Simulation summary

Within a mean-field microkinetic model on r²SCAN+rVV10//rev-vdW-DF2 (worse than guessing on published processes), Ir thermal ALD on Ir(111) with Ir(acac)3 as precursor, CH3CH2I as first co-reactant and H2 as second co-reactant (doses: 10 Pa for 2 s then 100 Pa for 10 s then 100 Pa for 10 s, with 5 s purges, acac: acetylacetonate) (remark: this model missed its lab check; the model has no sink for the precursor's carbon, so any that stays limits growth; no growth of Ir; that may be false, as this functional puts deposition too far uphill) is found to have a net growth per cycle of iridium at a deposition temperature of 100 °C of 0.00 atoms/nm².